Calculated properties

SnN2O6 (P21) was studied in r2SCAN+rVV10, where its volume per atom equals 12.8 A^3/atom. Within r2SCAN meta-GGA, Ni2Cu3 (P4132) (remark: the magnetic order is undecided) is found to have a largest atomic magnetic moment of 0.42 μB, a Js of 0.15 T, an absolute DOS spin polarization at EF of 54 % and an E(lowest non-FM order) − E(FM) of 2 meV per magnetic atom.